Simulation summary

Compound & Space group & Case & Method & Remark & Result \\
\hline
non-crystalline InGaZnO$_{4}$ formed by cooling at 270 kelvin per picosecond & - & Zn atom (neighbours O at 2.00, 2.01 and 2.02 Å; H at 1.68 Å; nearest metal Zn at 3.05 Å; 1.68 Å from the defect) at two interstitial H from a split H2 (charge 0; as one H on metal and a hydroxyl; the metals nearest to either H are Zn at 1.7 Å, In at 2.1 Å, Zn at 2.5 Å, Zn at 2.5 Å and In at 2.7 Å) & r2SCAN ΔSCF & not checked against measurements; a learned potential made the glass & E$_{B}$(Zn 2p) − ⟨E$_{B}$(Zn 2p, defect-free film)⟩ 0.09 eV \\
β-Si3N4(0001) with 6.0 NH2 and 6.0 NH per nm² & - & band of the antisymmetric Si-C stretch of CH3 bonded to Si (mixed with the rock of CH3 bonded to Si; skeletal bend at Si bonded to two C and two N; the higher in wavenumber of 2 such; one mode per cell) at the reacting site after the step N-H* + SiMe3(NMe2) → N-SiMe2(NMe2)* + CH4, 1.5 nm² cell & r2SCAN+rVV10 & the product may have lower forms & ⟨d⟩ of the stretching bonds 1.870 Å; Cartesian interatomic force constant along the bond 14.4 eV/Å²; contribution of the assigned motion to the band 38 % \\
COS adsorbate on a bare m-ZrO$_{2}$(-111) slab & - & molecularly adsorbed at 0.75 per nm² & HSE06-D3//r2SCAN+rVV10 & not checked against measurements & adsorption energy, negative when adsorption is favourable -1.58 eV \\
VN & No. 187 & diffusion of interstitial Cl, host N pushed off its site and replaced by Cl in the relaxed initial state & DFT (r2SCAN) & not checked against measurements; the lowest interstitial has a host atom off its site, which may take a high barrier to reach; in the undisturbed crystal it would dissolve less, bind to vacancies much more strongly and perhaps move faster; the small cell strains the interstitial, raising its energy; the small cell strains the saddle, raising its energy; a lower path may have been missed & activation energy for migration along [001] neglecting zero-point energy 5.07 eV; E$_{m}$ along [001] (with ZPE) 5.07 eV \\
gaseous VO(OiPr)2 & - & name: diisopropoxooxovanadium & binary-encounter-Bethe (BEB) theory on G0W0 levels//ωB97X-D3(BJ) & not checked against measurements & peak total electron-impact ionisation cross-section 26.0 Å²; electron impact energy at maximum σ$_{ion}$ 82 eV \\
amorphous In-Ga oxide (In:Ga = 1:2) & - & Ga atom (bonded to 5 O; 3.22 Å from the defect) at an O vacancy holding one H (charge -1; as H on metal; the missing O was bonded to 1 In and 2 Ga; nearest metals Ga at 1.7 Å, Ga at 1.9 Å, In at 2.2 Å, In at 3.2 Å and Ga at 3.5 Å) & LAK on r2SCAN geometries & such values missed their lab check; a learned potential made the glass; the structure isn't a minimum in HSE06; metals trap two of the electrons, and in HSE06 such forms are almost never as stable as charge +1 & quadrupole interaction constant C_Q of the ⁷¹Ga nucleus 17.3 MHz \\
N/Ir(100) with 6.8 N atoms nm⁻² adsorbed on the originally clean surface & - & periodic surface cell, 1.18 nm² in area & r2SCAN+rVV10 & this method missed its lab check on level shifts & work function (WF) 5.68 eV; ΔΦ relative to the unmodified surface -0.05 eV \\
Ru & No. 194 & ordered alloy with Zr substituting for 1 of 16 Ru atoms, electrically neutral P-6m2 cell of Ru$_{15}$Zr, tensile test along [0001], fully relaxed apart from the imposed strain & DFT (r2SCAN) & not checked against measurements; run without spin, though a magnetic state lies lower at the highest stress; earlier instabilities weren't tested; the pure host has one before its peak & ideal tensile strength (ITS, first local maximum in true stress) 33.0 GPa; ε$_{eng}$ at peak tensile stress 11.2 %; solute-induced relative change in the host's ideal strength in tension -27.3 % \\